Calculated properties

monoclinic HfO2, complex formed by a Mg atom occupying a Hf lattice site and a Ta atom occupying a Hf lattice site, charge -2, spin 1/2, about C1 symmetry, nucleus: Hf with 7 O at 2.06 to 2.24 Å, 3.44 Å from the atom with the most spin / PBEsol on HSE06 geometries (remark: hardly checked against measurements for such a metal; the isotropic part lacks core polarization) / Hf-177 isotropic HFCC 15.2 MHz / dipolar ¹⁷⁷Hf hyperfine coupling constant T (A∥ = a_iso + 2T) 0.74 MHz
α-cristobalite SiO2(101) slab bearing 4.9 single silanols (≡Si-OH) per square nanometer of surface, band of the Si-O stretch of OH bonded to In and Si (mixed with the motion of the slab's own bonds; one mode per cell) at the reacting site before the step In-O-H* + HfCl4 → In-O-HfCl3* + HCl (earlier: InMe3 binds at O-H and loses Me as CH4, then H2O replaces the grafted group's Me with OH, releasing CH4 (twice)), 1.6 nm² cell / DFT-PBEsol (remark: not checked against measurements; rough, from few k-points) / integrated IR absorption intensity per cell, summed over both in-plane polarisations 370 km/mol